Calculated properties

## RaCr2VO6 (space group Cmcm, orthorhombic)
r2SCAN+U results
mean atomic volume: 14 Å3/atom

## LiMnCuAl (space group F-43m, cubic)
DFT-r2SCAN results
mass density: 4.77 g/cm³
energy above the convex hull of competing phases: -2 meV atom⁻¹
cohesive energy of the solid: 3.28 eV/atom
Fermi-level density of states: 0.14 per eV per atom